Ge(111):Br with one Br per top Ge, etch step (*Ge)3GeBr + HCl(g) → (*Ge)2GeBrCl + *GeH (HCl breaking the Ge-Ge back bond), 1.25 nm² cell / HSE06-D3(BJ)//r2SCAN+rVV10 with a ωB97M-V cluster correction (remark: not checked against measurements) / adsorption energy of the reactant in the initial state, negative when bound: -0.18 eV / ΔE from the separated reactants to the product: 1.74 eV
α-cristobalite SiO₂(101) at a single-silanol coverage of 4.9 groups/nm², etch step (*O)3SiF + H2O(g) → (*O)2SiF(OH) + *OH (H2O breaking the Si-O back bond; biaxially strained by +4%), 1.76 nm² cell / HSE06-D3(BJ)//r2SCAN+rVV10 with a CCSD(T) cluster correction (remark: not checked against measurements; the reference surface relaxed to a lower form) / energy of adsorption before reaction (negative = favourable): -0.68 eV / reaction energy ΔEr (product relative to isolated reactants): 0.18 eV